DFT results

Formula, Space group, Functional, Formation energy from the elements [eV per atom]
trigonal LiPb4GdTh6Cl36, P3, r²SCAN+rVV10, -2.2